Computed values

DFT-PBEsol run on InGa5Al2P8 (Pm), neutral Ga vacancy (site 3 of 5), 32-atom cell, from the pure elements finished: formation enthalpy = 4.21 eV
DFT-PBEsol run on TiAl₅ (C2/m), (100) surface plane, 11.7 Å slab finished: density of states within about 0.2 eV of the Fermi energy = 0.732 states/eV per atom
DD-RSH-CAM run on ilmenite NiTiO₃, substitutional Y impurity at the Ti site, 1/8 substitution (remark: not the ground state) finished: computed maximum gap around the Fermi energy = 4.277 eV, computed E_LUMO − E_HOMO = 0.000 eV, total spin moment per cell = 15 μ_B, maximum local spin moment = 1.811 μ_B
HISS run on Ge8S3Se3Te2 (Cm), sheet, 2 layers (remark: doubtful) finished: VBM depth below vacuum = 4.81 eV
DFT (r2SCAN) run on In₂GaSbP₂ (C2/m) finished: mean interatomic distance between phosphorus and its 6 nearest neighbouring atoms = 2.726 Å
DFT (r2SCAN) run on In8P7As (Pmmm), neutral P interstitial, 32-atom cell finished: max. displacement of host atoms = 1.358 Å
DFT-PBEsol run on MnAlF5 (Cmcm), Si substituting for Al, 1 in 6 finished: substitution energy E_sub = 3.90 eV
HISS+SOC run on Ga4TeS3 (Cm), sheet, 2 layers finished: computed minimum direct band gap = 2.193 eV
WC run on LaAuGa5 (P4/mmm), neutral La-on-Ga antisite (12-fold site), 28-atom cell finished: density of states within about 0.4 eV of the Fermi energy = 0.400 states/eV per atom
DFT (LDA) run on TiPtAu, (001) film, about 8 Å thick (on the ordered crystal's own axes), with Ag for the outermost Au finished: WF = 4.93 eV
SevenNet-l3i5 (machine-learned potential) run on ZnIr₂Se₄ (I4₁/amd), substitutional Sb impurity at the Se site, 1/16 substitution finished: substitution energy E_sub = 0.33 eV
hybrid DFT (HSE06) run on Sc₃Se, (001)-oriented slab, ca. 8 Å thick, outermost scandium exchanged for indium finished: WF = 3.85 eV
DFT (r2SCAN) run on Be₃ZnO₄ (I4̄2m) finished: atomic volume = 7.9 Å^3/atom
DFT (r2SCAN) run on ordered Ta₁.₅Nb₀.₅SnO₆ (P1) finished: ΔHf = -2.70 eV/atom
DFT-PBEsol run on La₂WMoC₃ (Cm), (010) surface plane, 6.8 Å slab finished: γ_surf = 1.83 J/m2
MS-B86bl run on BaGaSnH (P3m1), (112̄0) surface plane, 11.3 Å slab finished: VBM depth below vacuum = 3.60 eV
DFT-PBEsol run on V₃Al₂C (P4₁32) finished: bulk modulus B = 199 GPa
M05 run on RuAl2 (Fddd), V substituting for Ru, 1 in 8 (remark: doubtful: the moment doesn't fit the electron count, so bands are partly filled on this k-mesh) finished: computed E_LUMO − E_HOMO = 0.000 eV, total spin moment per cell = 2.75 μ_B, maximum local spin moment = 2.155 μ_B
DFT (r2SCAN) run on MgSc₂Ru₄Al (P4/mmm), substitutional Ge impurity at the Al site, 1/4 substitution finished: unit cell dimension a = 4.406 Å, unit-cell parameter c = 6.249 Å, ⟨dNN⟩ (dopant site, 8-fold coordination) = 2.640 Å, relative variation of the volume per atom = -0.009 %
r²SCAN+SOC run on HfZr₅C₅ (P1̄), neutral interstitial N, 33-site supercell, all Δμ = 0 relative to the elemental phases (remark: doubtful: it includes the strain energy of another functional's geometry) finished: formation enthalpy = -4.66 eV
DFT-PBEsol run on AgCu₆ (Immm), (010) surface plane, 5.2 Å slab finished: γ_surf = 1.70 J/m2
DFT (r2SCAN) run on moncheite (PtTe₂) finished: unit cell dimension a = 4.050 Å, unit-cell parameter c = 5.460 Å; vs experimental value: a = 4.026, c = 5.221 Å (Cd(OH)2 type, 293 K, X-ray powder diffraction)
r²SCAN+SOC run on HfB (Cmcm), (100) surface plane, 10.5 Å slab finished: WF = 3.78 eV
r²SCAN+D3(BJ)-ATM run on ordered Mg₀.₇₅Zn₀.₂₅O (C2/c), substitutional Na impurity at the Mg site (site 2 of 2), 1/12 substitution (remark: doubtful: the moment doesn't fit the electron count, so bands are partly filled on this k-mesh) finished: total spin moment per cell = 0.875 μ_B, maximum local spin moment = 0.167 μ_B